First-principles data

1. B2SbAs (Cm), Cm ordering, 56% unlike pairs: LDA (remark: doubtful: it includes the strain energy of another functional's geometry) total energy minus that of the Cm configuration in which 44% of pairs are unlike -10.52 meV atom⁻¹